crystal  symmetry  case  method  remark  result
beta-Si3N4  P63/m  C on Si's site next to Mg on Si's site, charge -1, C1 symmetry  RPBE at r2SCAN's lattice  further local modes may be missing  shortest C–N bond length at the defect 1.323 angstrom
gaseous aniline  -  C atom (bonded to N and 2 C), free molecule  r2SCAN+rVV10  -  bond length d(C-N) 1.39 angstrom; C–C bond length 1.40 angstrom
beta-gallia  -  C substitutional on O neighboring a N substitutional on O (CO–NO), defect charge +3, O site with CN = 3, C1 point symmetry  HSE06 at r2SCAN's lattice  the structure may be metastable in r2SCAN  length of the defect's C-N bond 1.285 angstrom
(0001) face of low quartz (α-SiO<sub>2</sub>), terminated by geminal silanols at 9.7 per nm²  -  C atom (in C12H31N4W; bonded to N and 3 C; one of 2 alike) of reacted W(NtBu)2(NMe2)2 (turned into C12H31N4W (with H from the slab, on O)), at a coverage of 0.70/nm²  r2SCAN+rVV10  other products may be lower  bond length d(C-N) 1.43 angstrom; min. C-C bond distance 1.53 angstrom; max. C-C bond distance 1.54 angstrom; height h above the top non-H atom of the adsorbate-free slab 5.1 angstrom
hydroxylated monoclinic ZrO2(-111), with 4.5 bridging OH per nm²  -  C atom (in C6H4N3; bonded to N and 2 C; one of 2 alike) of reacted benzotriazole (split into C6H4N3 (on Zr) and H (on O)), coverage 0.75 per nm²  r2SCAN+rVV10  other products may be lower  bond length d(C-N) 1.36 angstrom; min. C-C bond distance 1.40 angstrom; max. C-C bond distance 1.41 angstrom; height h above the top non-H atom of the adsorbate-free slab 2.4 angstrom